Computed values

Task: estimate the DFT (LDA) result for the (010) surface of brookite TiO2 (Pbca) (13.8 Å film).
Answer: calculated band gap E_g 2.18 eV
When bulk TiO2 (brookite, Pbca) is measured, the band gap is 3.0 eV.

Q: What does HISS+SOC give for Cd2ZnS2Te (Cm)?
A: The calculated band gap E_g is 1.74 eV.